Simulation summary

Calculations on a neutral vacant oxygen site (site 3 of 5) in Zr₂O (zirconium oxide) (#149) (calculated in a cell of 36 atoms) with DFT-r2SCAN yield a mean radial shift ⟨Δr⟩ of the defect's first neighbours (negative if inward) of -0.006 angstrom and a largest host-atom relaxation distance of 0.060 angstrom.
With DFT-r2SCAN, we obtain for a neutral vacant aluminum site (next to 10 Al and 1 Mn) in Mn-Co-Al compound MnCoAl₁₂ (#38) (calculated in a cell of 42 atoms) a mean radial shift ⟨Δr⟩ of the defect's first neighbours (negative if inward) of -0.095 angstrom and a largest host-atom relaxation distance of 0.329 angstrom.
Calculations on a neutral Zr-on-Cr antisite in ZrCrGe (P31m) (27-atom cell) with DFT-r2SCAN yield a mean radial shift ⟨Δr⟩ of the defect's first neighbours (negative if inward) of 0.060 angstrom and a largest host-atom relaxation distance of 0.195 angstrom.
With DFT-r2SCAN, we obtain for a neutral vacant tellurium site (site 4 of 5) in ordered ZnSe₀.₁₂₅Te₀.₈₇₅ (#8) (calculated in a cell of 32 atoms) a mean radial shift ⟨Δr⟩ of the defect's first neighbours (negative if inward) of -0.091 angstrom and a largest host-atom relaxation distance of 1.241 angstrom.